Computed values

binary-encounter-Bethe (BEB) theory on G0W0 levels//ωB97X-D3(BJ) run on gaseous SnF4, name: tin tetrafluoride (remark: not checked against measurements) finished: total electron-impact ionization cross section at 20 eV = 0.943 Å², total electron-impact ionization cross section at 30 eV = 3.29 Å², total electron-impact ionization cross section at 50 eV = 5.82 Å², total electron-impact ionization cross section at 70 eV = 6.91 Å², total electron-impact ionization cross section at 100 eV = 7.41 Å², total electron-impact ionization cross section at 200 eV = 6.80 Å²